Task: estimate the transition-state theory on rev-vdW-DF2//r2SCAN+rVV10 result for Mo(C6H6)2 adsorbed on a full inhibitor layer of aniline (bound by aniline → C6H6N* + ½ H2; 2.7 per nm²), less one molecule per cell, on bare W(110) surface (supercell area 1.48 nm², p$_{gas}$ = 10 Pa) (remark: not checked against measurements; a structure isn't fully relaxed; with estimated vibrations).
Answer: log10(equilibrium coverage) of the molecularly adsorbed species at 250 °C, as a fraction of sites and with reactions neglected -3.1

Q: What does transition-state theory on optB88-vdW//r2SCAN+rVV10 give for MoO2Cl2 adsorbed on a full inhibitor layer of CF3C2H4SH (bound by CF3C2H4SH → C3H4SF3* + ½ H2; 5.6 per nm²) on bare TiN(100) slab (supercell area 1.78 nm², p$_{gas}$ = 10 Pa) (remark: not checked against measurements; its electronic state is in doubt; with estimated vibrations)?
A: The log10(equilibrium coverage) of the molecularly adsorbed species at 400 °C, as a fraction of sites and with reactions neglected is -10.7.

Q: What does transition-state theory on HSE06-D3(BJ)//r2SCAN+rVV10 give for tetraisopropoxohafnium adsorbed on a full inhibitor layer of (dimethylamino)trimethylsilane (bound by SiMe3(NMe2) + H* → SiC3H9* + C2H7N; 2.5 per nm²), less one molecule per cell, on amorphous HfO$_{2}$ with 6.7 OH per 100 Å² of surface (supercell area 1.19 nm², p$_{gas}$ = 10 Pa) (remark: not checked against measurements; one patch of a glass that a learned potential made; with estimated vibrations)?
A: The log10(equilibrium coverage) of the molecularly adsorbed species at 250 °C, as a fraction of sites and with reactions neglected is -3.3.

Task: estimate the transition-state theory on HSE06-D3(BJ)//r2SCAN+rVV10 result for dicarbonyl(methylcyclopentadienyl)(nitrosyl)molybdenum adsorbed on a full inhibitor layer of acetic acid (bound by AcOH + OH* → C2H3O2* + H2O; 3.4 per nm²), less one molecule per cell, on amorphous SiO$_{2}$ with 4.1 OH per 100 Å² of surface (supercell area 1.45 nm², p$_{gas}$ = 10 Pa) (remark: not checked against measurements; one patch of a glass that a learned potential made; the slab has a lower form; with estimated vibrations).
Answer: log10(equilibrium coverage) of the molecularly adsorbed species at 250 °C, as a fraction of sites and with reactions neglected -7.4